{"formula": "C15H16AgN3O3S", "sg": "P-1", "case": "(110) surface, ending in 2 H (out of C2H5S) over half a plane of C, C2H3S (out of C2H5S) and C3H", "xc": "r2SCAN+rVV10", "Δz of surface H (positive away from the slab center) [angstrom]": 0.07}
{"formula": "Zn₂CdO₃(010) surface", "sg": "Cc, no. 9", "case": "CdZnO termination above O", "xc": "r²SCAN", "Δz of surface Cd (positive away from the slab center) [angstrom]": -0.11, "Δz of surface Zn (positive away from the slab center) [angstrom]": -0.32, "Δz of surface O (positive away from the slab center) [angstrom]": -0.02}
{"formula": "V₂MgO₄(110) surface", "sg": "I4₁/a, no. 88", "case": "a half-occupied layer of Mg termination above V₂O₄, pattern: 1 of 2 that end so", "xc": "r2SCAN+U", "Δz of surface Mg (positive away from the slab center) [angstrom]": -0.88}
{"formula": "TaSe4", "sg": "P4/mcc", "case": "(210) surface, ending in Se over Se, Se and Se", "xc": "r²SCAN", "Δz of surface Se (positive away from the slab center) [angstrom]": -0.32}
{"formula": "KSi₂P₃(001) surface", "sg": "C2/c, no. 15", "case": "P termination above K", "xc": "r²SCAN", "Δz of surface P (positive away from the slab center) [angstrom]": 0.05}
{"formula": "In2Se3", "sg": "P-3m1", "case": "(10-10) surface, ending in Se (out of InSe) over In (out of InSe) and Se", "xc": "r2SCAN+rVV10", "Δz of surface Se (positive away from the slab center) [angstrom]": 0.56}
{"formula": "monazite-type lanthanum arsenate(010) surface", "sg": "P2₁/c, no. 14", "case": "a half-occupied layer of O termination above O", "xc": "r²SCAN", "Δz of surface O (positive away from the slab center) [angstrom]": -0.16}
{"formula": "MnLaN₂(100) surface", "sg": "Pmmn, no. 59", "case": "MnLaN2 termination above MnLaN2", "xc": "r²SCAN", "Δz of surface La (positive away from the slab center) [angstrom]": -0.07, "Δz of surface Mn (positive away from the slab center) [angstrom]": -0.21, "Δz of surface N (positive away from the slab center) [angstrom]": -0.22}